DFT results

Task: estimate the r²SCAN result for B2 C1 Ni2 Sc1 (space group #123).
Answer: density 5.38 g/cc, E_hull (compound itself excluded from the hull) 94 meV per atom, energy of cohesion 6.00 eV per atom and DOS at EF 0.45 per eV per atom